Relaxed structures from a DFT study of these cases:
- the reaction Zr(OH)* + F* + H2O(g) → Zr(OH)2* + HF(g) at a top Zr atom (originally bonded to 6 F; already out on the surface, 6.4 Å from its lattice site) on fluorinated monoclinic ZrO2(-111), with 18.0 F per nm²
- the reaction Zr(OH)2* + 2 F* → Zr vacancy + ZrF2(OH)2(g) at a top Zr atom (originally bonded to 6 F; already out on the surface, 6.4 Å from its lattice site) on fluorinated monoclinic ZrO2(-111), with 18.0 F per nm²
- the reaction Zr* + 4 F* → Zr vacancy + ZrF4(g) at a top Zr atom (originally bonded to 6 F; already out on the surface, 6.4 Å from its lattice site) on fluorinated monoclinic ZrO2(-111), with 18.0 F per nm²
- the reaction Zr* + 4 F* + 2 H2O(g) → Zr vacancy + ZrF2(OH)2(g) + 2 HF(g) at a top Zr atom (originally bonded to 6 F; already out on the surface, 6.4 Å from its lattice site) on fluorinated monoclinic ZrO2(-111), with 18.0 F per nm²
- a top Zr atom (originally bonded to 6 F; already out on the surface, 6.4 Å from its lattice site) carrying 1 OH (the surface has 1 F fewer) on fluorinated monoclinic ZrO2(-111), with 18.0 F per nm²
- a top Zr atom (originally bonded to 6 F; already out on the surface, 6.4 Å from its lattice site) carrying 2 OH (the surface has 2 F fewer) on fluorinated monoclinic ZrO2(-111), with 18.0 F per nm²

They can include metastable forms and reference structures, such as a clean host or a free molecule. Learned potentials proposed many of the starting structures, and made any amorphous part.

A slab (F46H2O50Zr36), relaxed in r2SCAN+rVV10 with the first 48 atoms held:
134
Lattice="11.9703 0 0 -4.9808 11.1149 0 0 0 30" pbc="T T F"
F 9.416 1.998 6.005
F 3.769 5.708 6.004
F -1.879 9.416 6
F 6.556 1.361 6.582
F 0.907 5.067 6.582
F 7.224 8.771 6.582
F 2.499 2.951 6.812
F 8.819 6.657 6.812
F 3.168 10.36 6.813
F -0.054 2.424 6.918
F 6.268 6.127 6.92
F 0.618 9.832 6.919
F 1.662 0.015 7.116
F 7.983 3.722 7.116
F 2.332 7.427 7.116
F 10.669 0.321 7.457
F 5.018 4.027 7.457
F -0.633 7.733 7.457
Zr 9.733 2.516 7.792
Zr 4.082 6.221 7.793
Zr -1.568 9.925 7.79
O 4.276 0.652 7.855
O -1.375 4.358 7.854
O 4.945 8.062 7.856
Zr 6.382 0.217 8.083
Zr 0.73 3.923 8.081
Zr 7.05 7.628 8.082
Zr 3.832 2.529 8.253
Zr -1.818 6.235 8.253
Zr 4.502 9.94 8.254
F 8.421 0.907 8.529
F 2.77 4.612 8.528
F -2.88 8.319 8.529
Zr 0.496 0.382 8.725
Zr 6.815 4.087 8.724
Zr 1.165 7.793 8.724
F 1.828 2.098 8.913
F 8.149 5.802 8.914
F 2.499 9.507 8.915
O 5.924 2.207 8.965
O 0.273 5.912 8.964
O 6.593 9.617 8.966
O -0.662 2.122 9.224
O 5.658 5.827 9.225
O 0.008 9.533 9.225
O 8.57 3.279 9.473
O 2.92 6.984 9.473
O -2.73 10.69 9.473
O 3.84 2.953 10.198
O -1.813 6.654 10.204
O 4.531 10.413 10.188
O 6.662 0.239 10.536
O 1.007 3.933 10.518
O 7.328 7.634 10.549
O 0.229 0.308 10.82
O 6.549 4.006 10.816
O 0.897 7.702 10.841
Zr 5.565 2.02 11.125
Zr -0.103 5.745 11.145
Zr 6.203 9.438 11.151
O 4.253 0.458 11.295
Zr -0.276 2.354 11.279
O -1.388 4.155 11.308
O 4.909 7.86 11.261
Zr 0.387 9.772 11.349
Zr 6.039 6.071 11.371
Zr 8.6 3.562 11.487
Zr 2.963 7.248 11.537
Zr -2.691 10.964 11.535
O 9.774 1.77 11.633
O 4.075 5.43 11.618
O -1.589 9.148 11.564
Zr 8.45 0.173 11.775
Zr 2.766 3.855 11.781
Zr -2.876 7.573 11.784
O 2.466 9.321 12.035
O 1.708 1.911 12.134
O 8.093 5.586 12.092
O 7.389 2.002 12.322
O -3.981 9.397 12.348
O 1.654 5.66 12.379
O 4.469 2.892 12.646
O -1.145 6.646 12.693
O 5.128 10.302 12.668
O 6.081 6.483 13.441
O 0.427 9.983 13.41
F -0.225 2.787 13.466
O 2.744 0.041 13.632
F 9.244 3.983 13.625
O 3.322 7.468 13.636
O 8.058 0.035 13.913
O 2.453 3.724 13.929
O -3.236 7.466 13.928
O 6.591 3.843 13.976
O 0.173 0.194 14.122
F 0.853 7.486 14.133
Zr 2.214 9.236 14.145
Zr 7.703 5.523 14.234
F 5.613 1.257 14.305
Zr 1.558 1.681 14.283
F -0.107 5.052 14.548
F 6.243 8.856 14.543
Zr 4.644 3.472 14.562
Zr -3.645 9.535 14.625
Zr 2.066 5.687 14.688
Zr -1.195 7.17 14.681
Zr 5.217 10.961 14.673
O 9.688 1.799 14.842
Zr 7.552 2.02 14.795
O 4.13 5.334 15.039
O -1.597 9.068 15.074
Zr -0.673 10.846 15.135
Zr 4.894 7.244 15.178
F 3.444 1.9 15.345
Zr -1.408 3.541 15.424
F 3.992 9.31 15.354
F -2.361 5.651 15.466
F 1.102 9.748 15.771
F 2.004 0.057 15.888
O 0.372 2.463 15.85
O 8.365 3.681 15.89
F 6.698 6.157 15.859
F 2.699 7.262 15.919
F 5.813 2.877 16.114
F 1.754 4.788 16.34
F -0.215 6.886 16.325
F 8.019 8.692 16.306
F 7.528 0.94 16.363
F 5.882 10.793 16.464
H 0.598 2.384 16.786
H 8.109 3.789 16.815
F 4.491 0.17 16.964
F 5.061 7.604 17.018
F -1.352 3.76 17.299

A slab (F46H2O50Zr36), relaxed in r2SCAN+rVV10 with the first 48 atoms held:
134
Lattice="11.9703 0 0 -4.9808 11.1149 0 0 0 30" pbc="T T F"
F 9.416 1.998 6.005
F 3.769 5.708 6.004
F -1.879 9.416 6
F 6.556 1.361 6.582
F 0.907 5.067 6.582
F 7.224 8.771 6.582
F 2.499 2.951 6.812
F 8.819 6.657 6.812
F 3.168 10.36 6.813
F -0.054 2.424 6.918
F 6.268 6.127 6.92
F 0.618 9.832 6.919
F 1.662 0.015 7.116
F 7.983 3.722 7.116
F 2.332 7.427 7.116
F 10.669 0.321 7.457
F 5.018 4.027 7.457
F -0.633 7.733 7.457
Zr 9.733 2.516 7.792
Zr 4.082 6.221 7.793
Zr -1.568 9.925 7.79
O 4.276 0.652 7.855
O -1.375 4.358 7.854
O 4.945 8.062 7.856
Zr 6.382 0.217 8.083
Zr 0.73 3.923 8.081
Zr 7.05 7.628 8.082
Zr 3.832 2.529 8.253
Zr -1.818 6.235 8.253
Zr 4.502 9.94 8.254
F 8.421 0.907 8.529
F 2.77 4.612 8.528
F -2.88 8.319 8.529
Zr 0.496 0.382 8.725
Zr 6.815 4.087 8.724
Zr 1.165 7.793 8.724
F 1.828 2.098 8.913
F 8.149 5.802 8.914
F 2.499 9.507 8.915
O 5.924 2.207 8.965
O 0.273 5.912 8.964
O 6.593 9.617 8.966
O -0.662 2.122 9.224
O 5.658 5.827 9.225
O 0.008 9.533 9.225
O 8.57 3.279 9.473
O 2.92 6.984 9.473
O -2.73 10.69 9.473
O 3.84 2.953 10.198
O -1.813 6.654 10.205
O 4.531 10.413 10.188
O 6.662 0.239 10.536
O 1.007 3.933 10.519
O 7.328 7.634 10.55
O 0.229 0.308 10.82
O 6.548 4.006 10.816
O 0.898 7.702 10.841
Zr 5.566 2.019 11.125
Zr -0.104 5.746 11.146
Zr 6.204 9.438 11.151
O 4.253 0.458 11.296
Zr -0.277 2.354 11.279
O -1.389 4.155 11.308
O 4.909 7.86 11.262
Zr 0.387 9.771 11.349
Zr 6.038 6.07 11.372
Zr 8.6 3.562 11.487
Zr 2.962 7.248 11.536
Zr -2.691 10.964 11.535
O 9.774 1.77 11.634
O 4.075 5.43 11.617
O -1.589 9.148 11.564
Zr 8.45 0.173 11.775
Zr 2.766 3.855 11.781
Zr -2.875 7.573 11.785
O 2.466 9.32 12.036
O 1.707 1.911 12.134
O 8.093 5.586 12.093
O 7.389 2.002 12.321
O -3.98 9.398 12.349
O 1.654 5.661 12.38
O 4.47 2.892 12.646
O -1.144 6.647 12.694
O 5.128 10.301 12.668
O 6.081 6.482 13.441
O 0.427 9.982 13.41
F -0.224 2.791 13.467
O 2.745 0.043 13.632
F 9.244 3.982 13.626
O 3.32 7.465 13.636
O 8.058 0.035 13.913
O 2.454 3.724 13.928
O -3.237 7.465 13.928
O 6.592 3.841 13.977
O 0.173 0.195 14.12
F 0.853 7.485 14.142
Zr 2.213 9.235 14.145
Zr 7.703 5.522 14.234
F 5.613 1.255 14.305
Zr 1.558 1.682 14.283
F 6.243 8.856 14.542
Zr 4.646 3.471 14.561
F -0.109 5.057 14.553
Zr -3.646 9.536 14.625
Zr 2.07 5.687 14.684
Zr -1.198 7.17 14.685
Zr 5.218 10.96 14.673
O 9.69 1.799 14.842
Zr 7.553 2.019 14.797
O 4.132 5.332 15.04
O -1.599 9.071 15.07
Zr -0.673 10.847 15.136
Zr 4.894 7.243 15.18
F 3.445 1.901 15.345
Zr -1.407 3.541 15.425
F 3.993 9.309 15.353
F -2.365 5.65 15.466
F 1.102 9.75 15.771
F 2.003 0.059 15.888
O 0.373 2.464 15.851
O 8.367 3.679 15.892
F 6.697 6.155 15.859
F 2.704 7.262 15.92
F 5.815 2.874 16.114
F 1.749 4.796 16.339
F -0.234 6.897 16.338
F 8.02 8.69 16.305
F 7.53 0.939 16.364
F 5.885 10.791 16.462
H 0.597 2.383 16.787
H 8.113 3.786 16.817
F 4.488 0.168 16.965
F 5.065 7.607 17.019
F -1.352 3.758 17.3
